Q: What does DFT (r2SCAN) give for the Si_As defect in Ag3AsS4 [P-43m, cubic] (1 in 4)?
A: The energy of substitution is -2.02 eV.

Task: estimate the DFT (PBE) result for In2Ga2P3As [Cmm2, orthorhombic].
Answer: mean atomic volume 24.3 A^3/atom

Q: What does PBE+D3(BJ) give for Pb substituting for Na in rock-salt NaBr [Fm-3m] (1 in 16) (remark: doubtful: it includes the strain energy of another functional's geometry)?
A: The energy of substitution is 4.09 eV.

Q: What does DFT (r2SCAN) give for alpha-NaHg?
A: The theoretical energy gap is 0.00 eV.